amorphous SiO₂ with 4.1 OH per 100 Å² of surface, reaction O-H* + MoCl5 → O-MoCl4* + HCl at a full inhibitor layer of pivalic acid (bound by tBuCOOH + OH* → C5H9O2* + H2O; 2.8 per nm²), less one molecule per cell,, 1.45 nm² slab cell, gas phase at 10 Pa / transition-state theory on rev-vdW-DF2//r²SCAN+rVV10 (remark: not checked against measurements; one patch of a glass that a learned potential made; the slab has a lower form; with estimated vibrations) / log10 of the net turnover frequency in s⁻¹ at 250 °C, neglecting competing reactions: -2.0 / log10 of the net turnover frequency in s⁻¹ at 400 °C, neglecting competing reactions: -1.7 / log10 of the net turnover frequency in s⁻¹ at 550 °C, neglecting competing reactions: -1.4